Simulation summary

Compound	Space group	Theory	Result
BaO2	Cmce	r²SCAN	average electron effective mass 4.20 m_e
K3AuSe13	P2/c	r²SCAN+rVV10	avg. Bader charge (K) 0.82 e; avg. Bader charge (Au) 0.15 e; avg. Bader charge (Se) -0.20 e